compound & symmetry & case & theory & remark & result \\
\hline
monoclinic HfO2 & P21/c & Rh on Hf's site, net spin 1 μB at charge -4 and 0 μB at charge -5 & HISS & one charge is never the lowest (negative U); such values missed their lab check & E$_{abs}$ for electron photoemission to the conduction band from q = -5 (vertical) 1.75 eV \\
4H-SiC & - & Pt at an interstitial site (Pt$_{\mathrm{i}}$), net magnetization 0 μB (q = 0), 1 μB (q = -1) & hybrid DFT (HSE06) & such energies were too low in their lab check & E$_{abs}$ for electron photoemission to the conduction band from q = -1 (vertical) 1.05 eV; vertical transition energy for radiative hole capture, initial charge state -1 2.09 eV \\
baddeleyite (ZrO$_2$) & - & Zr-site Hg (Hg$_{\mathrm{Zr}}$), spin state with total moment 0 μB for defect charge 0 and 1 μB for defect charge -1, metastable form of the defect at charge 0 & hybrid DFT (HSE06) & a lower electronic state was found; one charge is never the lowest (negative U); the host also self-traps holes; such energies were too low in their lab check & E$_{opt}$ (vertical), hole photoionization to the valence band from charge 0 2.11 eV \\
alpha-quartz SiO$_2$ & P3$_2$21 & Si-site Re (Re$_{\mathrm{Si}}$), spin state with total moment 4 μB for defect charge -1 and 3 μB for defect charge -2, metastable form of the defect at charge -1 & DD-r2SCAN & a lower electronic state was found; such values missed their lab check & E$_{abs}$ for electron photoemission to the conduction band from q = -2 (vertical) 5.92 eV; vertical transition energy for radiative hole capture, initial charge state -2 4.66 eV \\